First-principles data

Calculations on the (001) surface of Cu2HfSSe2 (space group C2/m) (19.9 Å film) with HSE06 yield an average nearest-neighbor distance of 2.411 Å, a film thickness (nucleus to nucleus) of 19.10 Å and a minimum interatomic distance of 2.355 Å.
With r2SCAN, we obtain for the (110) surface of ZrPtCuAl (space group F-43m) (4.5 Å film) an average nearest-neighbor distance of 2.555 Å, a film thickness (nucleus to nucleus) of 2.561 Å and a minimum interatomic distance of 2.514 Å.
Calculations on a freestanding sheet of niobium tungsten sulfide (NbWS4) (space group Cm) (1 layer) with r²SCAN+D3(BJ) yield an average nearest-neighbor distance of 2.419 Å, a vertical height h between the lowest and highest atoms of 3.124 Å, a unit cell dimension a of 3.263 Å and a unit-cell parameter b of 5.664 Å.
With rVV10, we obtain for a freestanding sheet of manganese sulfide (MnS2) (space group R-3m) (4 layers) an average nearest-neighbor distance of 2.352 Å, a vertical height h between the lowest and highest atoms of 20.98 Å and a mean interlayer distance of 6.104 Å.
With r2SCAN, we obtain for the (100) surface of Ca2Pd3Sb2 (space group C2/m) (9.9 Å film) an average nearest-neighbor distance of 2.810 Å, a film thickness (nucleus to nucleus) of 8.206 Å and a minimum interatomic distance of 2.683 Å.
With r2SCAN, we obtain for the (100) face of Sr-Rh-Ga compound SrRhGa (space group P4/nmm) (17.4 Å film) an average nearest-neighbor distance of 2.684 Å, a film thickness (nucleus to nucleus) of 15.64 Å and a minimum interatomic distance of 2.435 Å.
With r2SCAN, we obtain for the (110) face of Ba-Cu-Ga compound Ba8CuGa2 (space group C2/m) (10.8 Å film) an average nearest-neighbor distance of 3.354 Å, a film thickness (nucleus to nucleus) of 12.16 Å and a minimum interatomic distance of 3.223 Å.
Calculations on the (110) surface of Ca2CdSb2 (space group Pnma) (7.7 Å film) with HSE06 yield an average nearest-neighbor distance of 2.932 Å, a film thickness (nucleus to nucleus) of 7.656 Å and a minimum interatomic distance of 2.726 Å.
Calculations on the (010) surface of Ba2Au2Sn (space group Immm) (9.6 Å film) with r2SCAN yield an average nearest-neighbor distance of 3.035 Å, a film thickness (nucleus to nucleus) of 9.178 Å and a minimum interatomic distance of 2.804 Å.
Calculations on the (11-20) face of Y-Pd-Cu-Zn compound Y4PdCu2Zn (space group R-3m) (12.2 Å film) with r2SCAN yield an average nearest-neighbor distance of 2.891 Å, a film thickness (nucleus to nucleus) of 9.974 Å and a minimum interatomic distance of 2.782 Å.
Calculations on the (10-10) face of Pd-Ag-Zn compound Pd2AgZn6 (space group P-62m) (6.4 Å film) with r2SCAN yield an average nearest-neighbor distance of 2.599 Å, a film thickness (nucleus to nucleus) of 4.733 Å and a minimum interatomic distance of 2.518 Å.
Calculations on the (101) face of Pd-Au-Al compound PdAuAl4 (space group P4/mmm) (3.4 Å film) with r2SCAN yield an average nearest-neighbor distance of 2.470 Å, a film thickness (nucleus to nucleus) of 1.197 Å and a minimum interatomic distance of 2.458 Å.